compound	case	functional	result
gaseous C(OH)2	name: dihydroxocarbon	ωB97M-V//ωB97X-D3(BJ)	carbon 2p content of the orbital vacated by vertical electron removal 37 %; carbon 2s content of the orbital vacated by vertical electron removal 31 %; oxygen 2p content of the orbital vacated by vertical electron removal 25 %; fraction of the vertically ionized orbital outside the occupied free-atom shells 6 %; root-mean-square (RMS) radius of the orbital from which the electron is removed in vertical ionization 1.3 Å
gaseous (SiMe2O)3	name: hexamethylcyclotrisiloxane	ωB97M-V//ωB97X-D3(BJ)	carbon 2p content of the orbital vacated by vertical electron removal 56 %; oxygen 2p content of the orbital vacated by vertical electron removal 29 %; carbon 2s content of the orbital vacated by vertical electron removal 6 %; fraction of the vertically ionized orbital outside the occupied free-atom shells 5 %; root-mean-square (RMS) radius of the orbital from which the electron is removed in vertical ionization 2.8 Å
gaseous Ti(CH2SiMe3)Cl3	name: trichloro(trimethylsilylmethyl)titanium	ωB97M-V//ωB97X-D3(BJ)	carbon 2p content of the orbital vacated by vertical electron removal 65 %; titanium 3d content of the orbital vacated by vertical electron removal 18 %; silicon 3p content of the orbital vacated by vertical electron removal 6 %; root-mean-square (RMS) radius of the orbital from which the electron is removed in vertical ionization 2.0 Å
gaseous InMeF2	name: difluoro(methyl)indium	ωB97M-V//ωB97X-D3(BJ)	carbon 2p content of the orbital vacated by vertical electron removal 51 %; fluorine 2p content of the orbital vacated by vertical electron removal 31 %; indium 5s content of the orbital vacated by vertical electron removal 7 %; root-mean-square (RMS) radius of the orbital from which the electron is removed in vertical ionization 1.9 Å